BeCdSn2P4 (#82) by DFT-r2SCAN → average volume per atom 23 A^3/atom
In2Ga3P3As2 (#160) by MACE-MPA-0+D3(BJ) (machine-learned potential) (remark: without LO-TO splitting) → highest phonon wavenumber at q = 0 (without LO–TO splitting) 363 cm⁻¹
TaAs2 (#181) by GW (G₀W₀@PBEsol) (remark: doubtful) → DOS near E_F (about ±0.2 eV) 0.509 states/eV per atom
SrPt3Ag2 (P6/mmm) by SevenNet-0 (machine-learned potential) → bulk modulus B 128 GPa
Y4AsS3 (#139) by DFT-PBEsol (remark: without LO-TO splitting) → highest phonon wavenumber at q = 0 (without LO–TO splitting) 290 cm⁻¹
BaCN2 (R-3m), +1% biaxial strain in the (0001) plane, other dimensions held by LC-ωPBE → calculated band gap 9.1 eV
BaZnO2 (#63) by DFT-HSE06 → calculated minimum direct energy gap 3.848 eV
Ta4HfNb3C4 (#1) by DFT-PBEsol → DOS near E_F (about ±0.4 eV) 0.482 states/eV per atom, shear modulus (VRH average) 84.93 GPa, VRH Young's modulus 227.8 GPa, maximum phonon frequency at Γ (simulation cell) 670.2 cm⁻¹, E_mix (ref. TaNbC and TaHfC, both C2/m) 0.759 meV/atom, ν (Hill average) 0.341